Calculated properties

[DFT-r2SCAN] CrNi₁₂Zn₃ (space group P4/mmm): bulk modulus = 193 GPa
[r²SCAN+U] BaNiF₆ (space group R3̄m): bulk modulus = 59 GPa
[DFT-r2SCAN] CaMg4Sn2 (space group R-3m): bulk modulus = 40 GPa
[r²SCAN+D4] Ge₄Se₃S (space group P1̄): bulk modulus = 26 GPa